Simulation summary

Within HSE06 on r²SCAN geometries, an O atom (bonded to 1 In, 2 Ga and 1 Zn; 2.96 Å from the defect) at interstitial H (charge -1; as H on metal; nearest metals Zn at 1.7 Å, In at 2.0 Å, Zn at 2.1 Å, Ga at 2.7 Å and Ga at 3.4 Å) in InGaZnO₄ quenched into the amorphous state at 270 K ps⁻¹ (remark: such values missed their lab check; a learned potential made the glass; usually not the lowest form at this charge) is found to have a ¹⁷O C_Q of -3.44 MHz.